Simulation summary

Formula, System, Functional, Remark, Harmonic wavenumber [cm-1]
α-cristobalite SiO₂(101) slab bearing 4.9 single silanols (≡Si-OH) per square nanometer of surface, "band of the O-H stretch of OH bonded to Hf (the highest in wavenumber of 3 such; one mode per cell) at the reacting site before the step Hf-O-H* + ZnEt2 → Hf-O-ZnEt* + C2H6 (earlier: HfCl4 binds at O-H and loses Cl as HCl, then H2O replaces the grafted group's Cl with OH, releasing HCl (three times)), 1.6 nm² cell", DFT-PBEsol, such values missed their lab check in r2SCAN+rVV10, 3828